Simulation summary

We ran DFT-r2SCAN on W incorporated on the Zr sublattice (site 1 of 4) in HfZr₄MoN₆ (P3m1) (sublattice concentration 1/16) and found that its a is 3.125 angstrom, its unit-cell parameter c is 16.42 angstrom, its doped-site bond distance d_avg, averaged over the 6 nearest neighbours is 2.175 angstrom and its ΔV_atom/V_atom is -0.267 %.
When Cs₂SrSn₂Se₄(010) (C2/m) (4.2 Å slab) is calculated with DFT-HSE06 (remark: doubtful: the cells may differ in a second way, such as a distortion that only some of them made, so their differences needn't come from the stated change), the calculated smallest valence-to-conduction band gap at the same k-point is 1.811 eV.
When a neutral Zr vacancy defect in ZrWMoN₂ (Cc) (supercell size: 30 atoms) is calculated with HISS, the density of states within about 0.4 eV of the Fermi energy is 0.281 states/eV per atom.
We ran DFT-PBEsol on Fe₂PtNi(101̄0) (R3̄m) (4.5 Å slab) and found that its magnetization M is 1.72 Bohr magnetons per atom.
When SrMnNiAs₂(100) (I4̄m2) (6.0 Å slab) is calculated with DFT (LDA), the density of states within about 0.2 eV of the Fermi energy is 0.675 states/eV per atom, the spin polarization ratio near the Fermi energy is -16.40 % and the largest on-site spin moment is 2.981 Bohr magnetons.
When a neutral Ni vacancy in AgNiPtO4 (Imma) (28-atom cell) is calculated with DFT-HSE06, the density of states within about 0.4 eV of the Fermi energy is 0.117 states/eV per atom, the spin polarization ratio near the Fermi energy is -83.31 %, the net μ_spin per cell is 6 Bohr magnetons and the largest on-site spin moment is 1.125 Bohr magnetons.
When Cd₂Hg₂ZnTe₅ (I4̄m2) is calculated with DFT-HSE06, the calculated smallest valence-to-conduction band gap at the same k-point is 0.813 eV.
We ran DFT-HSE06 on CsAcSSe (R3m) and found that its formation energy is -2.01 eV per atom.
When a neutral Zr vacancy defect in Zr₂Ta₂WC₅ (C2/m) (supercell size: 30 atoms) is calculated with DFT-HSE06, the density of states within about 0.4 eV of the Fermi energy is 0.236 states/eV per atom.
When the (110) surface of IrNiCuAl (F-43m) (4.1 Å film) is calculated with DFT-r2SCAN, the E_vac − EF is 4.85 eV.
We ran DFT-r2SCAN on a neutral Zr vacancy defect in Zr₂TaNbTe₈ (P3̄m1) (relative to the pure elements, supercell of 36 atoms) (remark: doubtful: it includes the strain energy of another functional's geometry) and found that its ΔEf is 5.00 eV.
When the (11-20) surface of BaZnOS (P3m1) (4.0 Å film) is calculated with DFT-PBEsol, the specific surface energy is 0.47 J/m².
When a (001) thin film of MgIn₈ (ca. 10 Å thick, outermost indium exchanged for gallium) is calculated with DFT-HSE06 (remark: doubtful), the density of states within about 0.2 eV of the Fermi energy is 0.239 states/eV per atom.
We ran DFT-r2SCAN on neutral O at an interstitial site in Hf₆CN₅ (P2/m) (relative to the pure elements, supercell of 24 atoms) (remark: doubtful) and found that its ΔEf is -0.29 eV.
When HfTi₄C₂N₃(001) (C2/m) (9.7 Å slab) is calculated with DFT-HSE06, the calculated E_gap is 0.00 eV.
When a 2D sheet of CuF₃ (C2/m) (2-layer) is calculated with r2SCAN+D3(BJ), the electron affinity (EA) is 8.45 eV.
When the (10-10) surface of LuRe2 (P63/mmc) (13.8 Å film) is calculated with DFT-HSE06, the calculated E_gap is 0.00 eV.
When Cs₂ThH₂S₄(110) (P1̄) (9.8 Å slab) is calculated with HSE12s, the electron affinity (EA) is 1.73 eV.
When Cu₂ZnSnSe₄ (I4̄2m) is calculated with r2SCAN+SOC, the calculated largest gap near EF is 0.302 eV and the calculated HOMO-LUMO energy gap ΔEHL is 0.039 eV. Experimentally, Cu2ZnSnSe4 (kesterite) has a band gap of 1.0 eV (direct).
We ran DD-PBE0 on W incorporated on the Si sublattice in zincblende SiC (sublattice concentration 1/27) and found that its calculated largest gap near EF is 1.298 eV, its net μ_spin per cell is 1.987 Bohr magnetons and its largest on-site spin moment is 1.134 Bohr magnetons. Experimentally, undoped SiC (β, sphalerite, F-43m) has a band gap of 2.3 eV (298 K).
When a neutral In vacancy defect (next to 4 Pt) in BaPtIn₃ (P4/nmm) (relative to the pure elements, supercell of 30 atoms) is calculated with PET-OMat-S (machine-learned potential), the ΔEf is 1.91 eV.
When Sr incorporated on the Ba sublattice (next to 2 Ag and 10 Ga) in Ba₂AgGa₃ (Fmmm) (sublattice concentration 1/8) is calculated with OFR2, the density of states within about 0.4 eV of the Fermi energy is 0.673 states/eV per atom.
We ran DFT (LDA) on WPd₆In (P4/mmm) and found that its density of states within about 0.4 eV of the Fermi energy is 0.664 states/eV per atom.
We ran DFT-PBEsol on RuIrCo (I4mm) (remark: doubtful) and found that its largest on-site spin moment is 1.045 Bohr magnetons.
We ran SevenNet-0 (machine-learned potential) on a neutral As vacancy defect (site 2 of 7) in In₇GaPAs₇ (P1) (relative to the pure elements, supercell of 32 atoms) and found that its ΔEf is 1.74 eV.
When the (010) surface of BeHgS2 (Pmn21) (15.3 Å film) is calculated with HISS, the electron affinity (EA) is 3.72 eV.
When NbCr₆Sn₃Ge₃ (P3m1) is calculated with SCAN (remark: doubtful: it includes the strain energy of another functional's geometry), the formation energy is 0.10 eV per atom.
We ran DFT-PBEsol on GaSb (R3̄m) and found that its volume is 28.8 Å³ per atom.
When SnSi₄ (Imm2) is calculated with TASK, the calculated E_gap is 0.66 eV.
When a neutral Zr vacancy defect in HfZrSe₃Te (P3̄m1) (supercell size: 36 atoms) is calculated with HSE06+D3(BJ), the density of states within about 0.4 eV of the Fermi energy is 0.086 states/eV per atom.
When Ag₂PbBr₄(110) (C2/m) (8.5 Å slab) is calculated with DFT-HSE06, the calculated E_gap is 3.87 eV.
When Ti₂TaSi₄Ge₂ (C2) is calculated with DFT-PBEsol, the formation energy is -0.58 eV per atom.